DFT results

LiPtBe₄ in F4̄3m
functional: DFT-r2SCAN
theoretical band gap with spin-orbit coupling: 0.00 eV

Ba₃Au₄Sn₄ in Immm
functional: DFT-r2SCAN
theoretical band gap with spin-orbit coupling: 0.00 eV